Calculated properties

Q: What does HSEsol give for the (11-20) surface of LaIrZn (P-6m2) (6.5 Å film)?
A: The calculated band gap is 0.0 eV.

Q: What does DFT (PBEsol) give for VTiZr3N5 (Imm2) (remark: not the ground state)?
A: The calculated band gap is 0.0 eV.